We ran LAK on r²SCAN+rVV10 geometries on Se-site-doped 2H-WSe₂ (P63/mmc) with an atomic ratio Cl/(Se + Cl) of 1% (3.2×10²⁰ cm⁻³) (bulk layered host at its undoped r2SCAN+rVV10 lattice constants, regularly spaced neutral dopants, without spin-orbit effects) (remark: not checked against measurements) and found that its undoped-host energy of the conduction valley 0.25 of the way from K toward H, measured from the CBM is 0.260 eV, its variation with doping of Ec − E_CBM for the valley at 0.25 of the way from K to H is 0.010 eV, its energy depth of the K valence valley under the valence band edge, undoped host is 0.223 eV and its Δ depth of the K valence valley below the valence band edge, doped vs. undoped is -0.004 eV.
We ran TASK on r²SCAN+rVV10 geometries on Sb-doped 2H-WS₂ (P63/mmc, 6.25% of S sites substituted, 2.3×10²¹ cm⁻³) (bulk layered host at its undoped r2SCAN+rVV10 lattice constants, regularly spaced neutral dopants, without spin-orbit effects) (remark: not checked against measurements; its carriers are neither clearly free nor bound) and found that its undoped-host energy of the conduction valley 0.25 of the way from K toward H, measured from the CBM is 0.022 eV.
When Mo-site-doped 2H-MoSe₂ (P63/mmc) with an atomic ratio Mn/(Mo + Mn) of 4.17% (6.7×10²⁰ cm⁻³) (layered bulk, q = 0 dopants in a periodic supercell, cell fixed at the host r2SCAN+rVV10 lattice, dopant site mm2, spin-orbit coupling not included) is calculated with TASK on r²SCAN+rVV10 geometries (remark: not checked against measurements; another form is close in energy, and other methods may prefer it), the undoped-host energy of the conduction valley 0.25 of the way from K toward H, measured from the CBM is 0.033 eV, the variation with doping of Ec − E_CBM for the valley at 0.25 of the way from K to H is 0.032 eV and the energy depth of the K valence valley under the valence band edge, undoped host is 0.329 eV.